Calculated properties

According to r²SCAN molecular dynamics, the recoil ejection of H3O from the surface of α-quartz SiO2(0001) with 9.7 geminal silanols per nm², then modified (added HCl: 4.2 per nm²) (kick along the outward normal to the group H3O as a whole, which has no covalent bonds to the surface and whose O is outermost, 1.44 nm² cell at 0 K) (remark: not checked against measurements) has an outward kinetic energy left to the H3O once it has escaped (estimated after a recoil of 7.099 eV) of 0.31 eV and an outward kinetic energy left to the H3O once it has escaped (estimated after a recoil of 9.382 eV) of 2.64 eV.